Simulation summary

| Formula | Space group | Case | Method | Average δ(²⁹Si) [ppm] |
|---|---|---|---|---|
| Cu12Si3S8 | Fm-3m | element: Si | an NMR calculation (GIPAW in PBEsol, calibrated on measured shifts) | -196 |